Task: estimate the r2SCAN+rVV10 result for a shorted capacitor of polar (Pca21) HfO2 (111) between Ru(0001) electrodes (6 cation planes thick, hcp Ru strained to fit the film, abrupt single-domain model, polarization counted from cubic fluorite, with 1/2 O removed for each outermost cation at its top interface, polarized away from the top interface) (remark: not checked against measurements).
Answer: normalized out-of-plane polarization P/P_bulk in the middle of the film 112 %

Task: estimate the rev-vdW-DF2 result for chd adsorbed on Mo(110) precovered with 2.3 (EtCp) per nm² (1.75 nm² cell, chd: 1,3-cyclohexadiene).
Answer: Bader net charge Q_ads -0.95 e, ΔWF on adsorption 0.05 eV and maximum harmonic vibrational wavenumber of the adsorbate 3107 cm^-1

Task: estimate the HSE06 on r2SCAN geometries result for an H atom (neighbours Ga at 1.57 Å (which has 3 O), In at 2.28 Å (5 O); nearest O at 2.60 and 2.72 Å) at an O vacancy holding one H (charge -1; as H on metal; the missing O was bonded to 2 In and 2 Ga; nearest metals In at 1.9 Å, Ga at 1.9 Å, Ga at 2.1 Å, In at 2.6 Å and Ga at 3.5 Å) in amorphous In-Ga oxide (In:Ga = 2:1) (remark: such values missed their lab check, which had only other elements; a learned potential made the glass; metals trap two of the electrons, and in HSE06 such forms are almost never as stable as charge +1).
Answer: quadrupolar coupling C_Q(²H) 0.080 MHz and asymmetry parameter η of the electric field gradient tensor 0.12

Task: estimate the PBE0-D3(BJ)/SMD//B3LYP-D4 result for H3O⁺-mediated In–As bond hydrolysis in In(OH)2(H2O)–AsH2 (InAs cluster model) in aqueous solution (1 extra explicit H2O, etchant concentration 1 mol/L, hydrolytic mechanism) (remark: this method missed its lab check; includes the metal's uptake of water; the metal may hold too few waters; with so few waters the separated reactants lie too high, so the etchant seems too reactive).
Answer: ΔG of the reactant complex vs. separated reactants (25 °C) -48.7 kJ mol⁻¹, Gibbs energy of the first transition state relative to the separated reactants, 3 H transfers, 25 °C 43.5 kJ mol⁻¹, ΔG(intermediate) vs. separated reactants (bond intact, no new ligand on the metal except H2O, 25 °C) -2.4 kJ mol⁻¹ and free energy of the product complex with respect to the isolated reactants at 25 °C 19.3 kJ mol⁻¹

Task: estimate the r2SCAN+rVV10 result for the band of the symmetric N-H stretch of hydrogen-bonded NH2 bonded to Hf and Si (one mode per cell) at the reacting site after the step N-H* + HfCl4 → N-HfCl3* + HCl on β-Si3N4(0001) with NH2 and NH coverages of 6.0 and 6.0 nm⁻² (cell area 1.5 nm²) (remark: such values missed their lab check in r2SCAN+rVV10; the product may have lower forms).
Answer: harmonic normal-mode frequency 3378 cm^-1 and ω_harm (D in place of H) 2446 cm^-1

Q: What does r2SCAN give for the bcc W(001) / 3.3 O atoms per nm² / bcc W(001) junction (listed from the bottom up, close-packed rows parallel) (remark: an idealized interface)?
A: The mean Bader net charge q of the O atoms in the interfacial layer is -1.23 e and the shortest O–W interatomic distance is 2.04 angstrom.

Task: estimate the r2SCAN result for BaF2 (space group Fm-3m) (fluorite-type structure, in shear on (111) along [11-2], other stresses relaxed) (remark: past the first instability in r2SCAN).
Answer: Cauchy shear stress τ under 28% shear deformation 7.27 GPa, Cauchy shear stress τ under 31.5% shear deformation 8.16 GPa and Cauchy shear stress τ under 35% shear deformation 8.98 GPa

Q: What does DD-PBE0 on HSE06 geometries give for the S-C pair (S_C–C_i) in 4H-carborundum (space group P63mc) (4H polytype, charge +1, spin 1/2, on the hexagonal site of C, about C1 symmetry, nucleus: C with 4 Si at 1.86 to 1.89 Å, 2.91 Å from the atom with the most spin)?
A: The isotropic ¹³C hyperfine coupling constant is 22.1 MHz, the ¹³C anisotropic hyperfine parameter b (A∥ = a + 2b) is 2.69 MHz and the integrated spin magnetization in the atom's Voronoi volume is 0.026 electrons.

Task: estimate the HSE06 result for the F-Nb pair (F_O–Nb_Hf) in baddeleyite-type hafnium(IV) oxide (charge -1, spin 1/2, on the O site with 3 Hf at a mean 2.08 Å, about C1 symmetry, nucleus: Nb with 6 O at 2.10 to 2.28 Å and 1 F at 2.24 Å, part of the defect and with the most spin) (remark: transition-metal guests' couplings missed their lab check; this charge is never the stable one; much of the isotropic part may be the PAW potential's error; the PAW potential put a test molecule's isotropic part far off; the orbital term is left out, and may be large).
Answer: isotropic HFCC of niobium-93 -406 MHz

Task: estimate the RPBE ΔSCF on r2SCAN+rVV10 geometries result for a B atom (in B2H5; bonded to 4 H and B) of the adsorbed product of the step B2H6 → H* + B2H5* (B2H6 dissociates at its B-H bond) on clean Co(0001) surface (adsorption density 1.19 nm⁻²) (remark: its lab check passed, but had no case like this; the product may have lower forms).
Answer: B 1s core-level binding energy relative to EF (calibrated against one experimental peak) 188.93 eV

Q: What does LAK on r2SCAN geometries give for a Zn atom (bonded to 5 O; to 4 O without the defect; 3.22 Å from the defect) at an O vacancy (charge 0; the missing O was bonded to 2 Ga and 1 Zn; nearest metals Zn at 1.5 Å, Ga at 1.9 Å, Ga at 2.4 Å, Ga at 2.9 Å and Zn at 3.2 Å) in a-Ga-Zn-O (cation ratio Ga:Zn = 1:2) (remark: such values missed their lab check; a learned potential made the glass; includes a lasting rearrangement of the glass)?
A: The ⁶⁷Zn NQCC (C_Q) is -9.0 MHz.

Task: estimate the HSE06 result for the Mn-F pair (Mn_Ga–F_i) in hexagonal gallium mononitride (global-minimum configuration found for each charge state) (remark: not checked against measurements).
Answer: lowest principal value of the elastic dipole tensor for q = +1, EF = E_VBM (positive = expansive) 5.3 eV, intermediate principal component of the defect elastic dipole in charge state +1, Fermi energy at the valence-band maximum, positive for a defect that expands the host 8.1 eV and largest principal value of the elastic dipole tensor in charge state +1 with the Fermi level at the VBM (positive for lattice expansion) 9.8 eV

Q: What does HSE06 give for an Os-for-Ga substitution (Os_Ga) in monoclinic gallium sesquioxide (charge +1, spin 1, on the Ga site with 6 O at a mean 2.00 Å, about Cs symmetry, nucleus: Os with 6 O at 1.96 to 2.06 Å, part of the defect and with the most spin)?
A: The integrated spin magnetization in the atom's Voronoi volume is 1.503 electrons, the Ns↑ − Ns↓ in the atom's PAW sphere is 0.076 electrons, the p contribution to the site's PAW-sphere spin magnetisation is 0.011 electrons, the atomic d spin population ρd (PAW sphere) is 1.510 electrons and the f-projected spin magnetization within the atom's PAW sphere is -0.010 electrons.

Task: estimate the HISS result for Ga on Zn's site next to a vacancy of In in InGaZnO4 (space group P2/m) (with its cations ordered, on the In site with 6 O neighbours at a mean 2.19 Å, net spin 2 μB at charge +2 and 1 μB at charge +1) (remark: the same atoms are lower as another defect; this method missed its lab check).
Answer: trap level Et − Ev (2+/+) 1.18 eV and trap depth Ec − Et (2+/+) 2.86 eV

Q: What does r2SCAN+rVV10//rev-vdW-DF2 give for Al(CH3)F adsorbed on Al-terminated D023-ZrAl3(110) (remark: the same calculation in rev-vdW-DF2 missed its lab check)?
A: The formation energy relative to Al(s), CH4(g), HF(g) and H2(g) is -1.99 eV.

Task: estimate the HISS result for a near-interface Ga dangling bond with three N back-bonds at SiO2 on both polar faces of Al0.25Ga0.75N (0.6 Å into the Al0.25Ga0.75N from interface 1, the metal face, (0001), of Al0.25Ga0.75N against SiO2, total charge 0, reaction: Ga-H + H′2 → Ga-H′ + HH′) (remark: one path at one site in one model; more than one step, with one saddle converged; not checked against measurements).
Answer: forward activation energy 0.66 eV and reverse barrier 0.66 eV

Task: estimate the HISS result for vacant Ga site near the interface of pseudomorphic Al0.25Ga0.75N on GaN(0001) (6.1 Å into the Al0.25Ga0.75N from interface 2, the N face, (000-1), of GaN against Al0.25Ga0.75N, at a site bonded to 4 N, Fermi level at the VBM of GaN, against α-Ga) (remark: one site in one model; the defect moves or rebonds away from this site; includes a wider rearrangement of the stack; not converged with the cell's size; a hybrid's energy for a metal is a doubtful reference; not checked against measurements).
Answer: defect formation energy in charge state +4 4.84 eV and defect formation energy in charge state +3 5.24 eV

Q: What does r2SCAN with a full core hole give for an O atom (neighbours Zn at 1.95 Å (which has 4 O), Zn at 1.99 Å (4 O), Zn at 1.99 Å (4 O), Zn at 2.05 Å (5 O)) in a-In-Zn-O (cation ratio In:Zn = 1:5) (undefected host, quenched structure no. 5, broadening width 1 eV, energies corrected to reproduce the experimental peak in ZnO) (remark: such values missed their lab check; a learned potential made the glass)?
A: The O K-edge XANES onset energy at σ = 0.25 Mb is 532.18 eV, the centroid energy of the O K-edge absorption spectrum between 528 and 548 eV is 538.90 eV, the location of the 1st of 3 maxima in the O K-edge absorption cross-section is 534.5 eV, the energy position of oxygen K-edge XANES peak 2 of 3 is 537.7 eV and the E_peak (O K-edge absorption, peak 3 of 3) is 542.4 eV.

Q: What does ωB97M-V//ωB97X-D3(BJ) give for an intermediate in the mechanism of Rh(SiCl3)(PF3)2 + HCl formation from RhCl(PF3)2 + SiHCl3 by vapor-phase silylation (singlet state, reacting bonds present: old Rh–Cl and new Rh–Si only) (remark: not checked against measurements)?
A: The H(298 K) − ΣH(free reactants, 298 K) is -98.7 kJ mol⁻¹.

Q: What does HSE06 give for the Cl-La pair (Cl_O–La_Zr) in monoclinic zirconium(IV) oxide (space group P21/c) (charge +1, spin 1/2, on the O site with 3 Zr at a mean 2.09 Å, about C1 symmetry, nucleus: Cl with 2 O at 2.35 to 2.68 Å, 3 Zr at 2.49 to 2.97 Å and 1 La at 2.84 Å, part of the defect, 2.35 Å from the atom with the most spin) (remark: this charge is never the stable one)?
A: The integrated spin magnetization in the atom's Voronoi volume is 0.147 electrons, the Ns↑ − Ns↓ in the atom's PAW sphere is 0.010 electrons, the p contribution to the site's PAW-sphere spin magnetisation is 0.113 electrons and the atomic d spin population ρd (PAW sphere) is 0.005 electrons.

Task: estimate the HSE06 result for an As-for-Nb substitution (As_Nb) in B-diniobium pentoxide (space group C2/c) (chemical potentials referenced to the elemental phases) (remark: a hybrid suits this metal reservoir poorly; not checked against measurements).
Answer: formation energy in the +2 charge state with the Fermi level at the valence band maximum 4.00 eV

Q: What does r2SCAN give for an O atom (bonded to 1 In, 2 Ga and 1 Zn; 3.91 Å from the defect) at an O vacancy holding two H (charge 0; as two H on metals; the missing O was bonded to 1 In, 1 Ga and 1 Zn; nearest metals Ga at 1.7 Å, Zn at 2.1 Å, In at 2.3 Å, Ga at 3.3 Å and Ga at 3.7 Å) in amorphous oxide with a metal composition of In:Ga:Zn = 1:4:1 (remark: not checked against measurements; a learned potential made the glass; with the core hole its sign may differ)?
A: The initial-state contribution to the O 1s binding energy shift from the average over O atoms in the defect-free film is 0.38 eV and the O 1s binding energy shift in the initial-state approximation, relative to the same atom without the defect is 0.04 eV.

Task: estimate the r2SCAN with semicore states result for an O atom (bonded to 3 In and 1 Zn at 1.96 to 2.59 Å) in a-In-Zn-O (cation ratio In:Zn = 1:2) (quenched sample no. 4, free of defects) (remark: such values missed their lab check; a learned potential made the glass).
Answer: C_Q(¹⁷O) 2.38 MHz

Q: What does r2SCAN on HSE06 geometries give for the Ge-H pair (Ge_La–H_i) in hexagonal lanthanum sesquioxide (charge +1, spin 1/2, about Cs symmetry, nucleus: La with 7 O at 2.33 to 2.75 Å and 1 H at 2.88 Å, 4.03 Å from the atom with the most spin, mean of 2 alike) (remark: this charge is never the stable one; the isotropic part lacks core polarization)?
A: The ¹³⁹La isotropic hyperfine coupling constant is 13.8 MHz and the anisotropic HF constant b of ¹³⁹La (defined by A∥ = a + 2b) is 1.45 MHz.

Task: estimate the r2SCAN+rVV10 result for one HF molecule on free-standing monolayer h-BN, 13-atom hole (three rings about one B), 9 rim atoms each with one H (translocation transition state).
Answer: COM–sheet midplane separation 0.03 angstrom, lateral distance of the center of mass from the defect center 0.75 angstrom, acute angle between the line from the molecule's F to its H and the sheet's normal 89 degrees, net charge of the molecule from Bader analysis -0.04 e, nearest guest–sheet H–H distance 1.51 angstrom and molecular F-H bond length 0.943 angstrom

Task: estimate the r2SCAN result for Ti diffusing along the Σ11 (332)[1-10] STGB of fcc Al (remark: this method missed its lab check).
Answer: migration energy of the Ti–vacancy pair on Al sites along [1-10] 1.18 eV, migration energy of the Ti–vacancy pair on Al sites along [11-3] 1.60 eV and Em of the Ti interstitial/interstitialcy along [11-3] 1.76 eV

Task: estimate the r2SCAN+rVV10 result for HCl-adsorbed GaAs(110) (surface density 8.9 HCl nm⁻², no preadsorbed species) (1.35 nm² surface cell) (remark: a rebuilt layer, which a real surface needn't reach; from a provisional projection).
Answer: average H–As ICOHP of added H bonded to 1 As -6.24 eV and mean ICOBI per H–As bond, added H with 1 As neighbors 0.94

Q: What does PBEsol ΔSCF on r2SCAN+rVV10 geometries give for an Al atom (bonded to 3 Cl, and to 2 N of the surface) of intact adsorbed AlCl3 on NH2/H-terminated AlN(10-10) (one NH2 on each top-layer Al, one H on each top-layer N) (adsorption density 1.08 nm⁻²) (remark: not checked against measurements)?
A: The Al 2p3/2 BE shift from Al with 3 bonded Cl neighbors in AlCl3 vapor is -4.24 eV.

Task: estimate the rev-vdW-DF2 result for the band of the bend of OH bonded to Si (mixed with the Si-O stretch of OH bonded to Si; motion of the slab's own bonds; one mode per cell) at the reacting site after the step O-H* + O-MoO2Cl* → (O)2MoO2* + HCl (earlier: MoO2Cl2 binds at O-H and loses Cl as HCl) on silicon (100)-(2×1) surface with one OH group and one hydrogen atom per dimer and the groups lined up on one side of the row (cell area 1.2 nm²) (remark: the product may have lower forms).
Answer: harmonic normal-mode frequency 864 cm^-1

Task: estimate the r2SCAN+rVV10//rev-vdW-DF2 result for the reaction MoI4(g) + 12 SiHCl3(g) → MoSi2(s) + 6 SiCl4(g) + 4 SiCl3I(g) + 6 H2(g) (remark: this method missed its lab check, putting depositions too far uphill).
Answer: electronic reaction energy ΔEr -2.55 eV, ΔG_rxn (200 °C, each gas at 1 bar) -3.45 eV, ΔG_rxn (300 °C, each gas at 1 bar) -3.59 eV and ΔG_rxn (400 °C, each gas at 1 bar) -3.73 eV

Task: estimate the ωB97M-V/SMD//B3LYP-D4 result for the aqueous cleavage of the Si-N bond of Si(NH2)3-NHSi(CH3)3 (a cluster model of SiCN) by water (helped by H3PO4) (3 further explicit waters, etchant at 1 mol/L, associative path) (remark: this method missed its lab check; no saddle was found, so a constrained structure stands in for it).
Answer: relative Gibbs energy of TS3 (Si-N scission, 25 °C, separated reactants = 0) -26.8 kJ mol⁻¹

Task: estimate the HISS result for substitutional W (W_C) in diamond (carbon) (total magnetic moment 2 μB for q = 0 and 1 μB for q = -1) (remark: such values missed their lab check).
Answer: Franck–Condon relaxation energy in charge state 0 after a vertical transition from charge state -1 0.03 eV, HR factor, q = 0, starting at the q = -1 geometry 0.34, effective phonon frequency ħΩ for charge state 0 in the 0/-1 configuration coordinate diagram 83 meV, Franck–Condon relaxation energy in charge state -1 after a vertical transition from charge state 0 0.03 eV, HR factor, q = -1, starting at the q = 0 geometry 0.34 and effective phonon frequency ħΩ for charge state -1 in the 0/-1 configuration coordinate diagram 83 meV